Calculated properties

| Compound | Space group | Functional | Calculated widest gap near the Fermi level [eV] | Calculated gap between filled and empty levels [eV] |
|---|---|---|---|---|
| HgBaNaSb | F-43m | HSE06 | 1.227 | 1.227 |